Simulation summary

When the reaction Al(N(CH3)2)2(EtCp)* → Al(N(CH3)2)2* + (EtCp)* on Al-terminated Ni2Al3(10-11) is calculated with harmonic transition-state theory on r2SCAN+rVV10//rev-vdW-DF2 (remark: the same calculation in rev-vdW-DF2 missed its lab check on barriers), the log10 of the backward rate constant in s⁻¹ (300 °C, per site at unit coverages) is 5.4 and the log10 of the reaction probability per collision from the gas (300 °C) is 0.0.
We ran LAK on r2SCAN geometries on an O atom (bonded to 1 In, 1 Ga and 2 Zn; 3.72 Å from the defect) at interstitial H (charge +1; as a hydroxyl; nearest metals Zn at 2.3 Å, Ga at 2.5 Å, Zn at 2.5 Å, In at 2.7 Å and Ga at 2.9 Å) in non-crystalline In–Ga–Zn oxide with [In]:[Ga]:[Zn] = 2:1:2 (remark: such values missed their lab check; a learned potential made the glass) and found that its quadrupole coupling C_Q of ¹⁷O is 1.15 MHz.
When an O-Al2 dangling bond near the amorphous-Al₂O₃/monolayer-MoS₂ heterointerface (2.1 Å into the amorphous Al2O3 from interface 2, total charge 0, reaction: O-H → bare O + H on a nearby anion) is calculated with r2SCAN+rVV10 (remark: one path at one site in one model; not checked against measurements), the forward barrier is 1.42 eV, the reverse barrier is 0.46 eV and the reaction energy (final less initial state) is 0.96 eV.
When a surface Cu atom (bonded to 8 Cu, and to C of the adsorbate; 0.1 Å above the adsorbate-free surface's top heavy atom; one of 2 alike) beside intact adsorbed aniline on clean (100) surface of copper (0.99 nm⁻² coverage) is calculated with RPBE ΔSCF on r2SCAN+rVV10 geometries (remark: its lab check passed, but had no case like this), the core-level Cu 2p3/2 binding energy (from the Fermi level, calibrated to one measured line) is 932.63 eV and the core-level Cu 2p3/2 binding-energy shift (relative to the substrate's own line) is -0.18 eV.
When the Al-Sb pair (Al_Ge–Sb_Ge) in rutile germanium dioxide (in the q = 0 charge state) is calculated with DFT-r2SCAN (remark: such values missed their lab check), the initial-state O 1s binding-energy shift from the perfect crystal (mean over 2 atoms 1.2 Å from the defect's centre) is -0.13 eV, the initial-state O 1s binding-energy shift from the perfect crystal (mean over 2 atoms 2.4 Å from the defect's centre) is -0.54 eV, the initial-state O 1s binding-energy shift from the perfect crystal (mean over 2 atoms 2.5 Å from the defect's centre) is 0.43 eV, the initial-state O 1s binding-energy shift from the perfect crystal (mean over 2 atoms 3.1 Å from the defect's centre) is -0.66 eV, the initial-state O 1s binding-energy shift from the perfect crystal (mean over 2 atoms 3.2 Å from the defect's centre) is 0.41 eV and the initial-state O 1s binding-energy shift from the perfect crystal (mean over 2 atoms 3.7 Å from the defect's centre) is 0.07 eV.
When a bilayer of H-WSTe (Te-W-S from the bottom) on H-WSTe (S-W-Te from the bottom) midway between AbA BaB and AbA CbC stacking (atomic planes listed from the bottom, A/B/C for anions and a/b/c for cations) is calculated with DFT (LDA) (remark: not checked against measurements), the energy relative to AbA BaB stacking is 52.26 meV per unit cell and the interlayer spacing between the facing atomic planes is 3.695 Å.
When an N atom (in C8H25N4Ti; bonded to 2 C and Ti; one of 3 alike) of reacted Ti(NMe2)4 (turned into C8H25N4Ti (with H from the slab, on O)) on β-Si3N4(0001) with 6.0 OH and 6.0 NH per nm² (coverage 0.67 per nm²) is calculated with PBEsol ΔSCF on r2SCAN+rVV10 geometries (remark: not checked against measurements; the surface is metastable, as it has a lower form; other products may be lower), the core-level N 1s binding-energy shift (relative to N bonded to 2 C and Ti in gaseous Ti(NMe2)4) is 0.05 eV.
When the gas-phase ligand exchange Co(acac)2 + Si2H6 → CoH(acac) + CH3C(O)CHC(CH3)OSiH2SiH3 (acac: acetylacetonate) is calculated with transition-state theory with Eckart tunneling on ωB97M-V//ωB97X-D3(BJ) (remark: not checked against measurements), the log10 of the rate constant in cm³ molecule⁻¹ s⁻¹ (100 °C, high-pressure limit) is -28.8, the log10 of the rate constant in cm³ molecule⁻¹ s⁻¹ (200 °C, high-pressure limit) is -24.2, the log10 of the rate constant in cm³ molecule⁻¹ s⁻¹ (300 °C, high-pressure limit) is -21.9 and the log10 of the rate constant in cm³ molecule⁻¹ s⁻¹ (400 °C, high-pressure limit) is -20.7.